DFT results

r2SCAN+rVV10 gives OH adsorbed on the clean α-MoO3(010) surface (adsorbed without dissociation, 0.77/nm²) a shortest adsorbate-surface O(ads)···Mo(surf) contact (non-bonded) of 3.41 Å and a largest-magnitude change in O-H bond length on adsorption (signed) of 0.001 Å.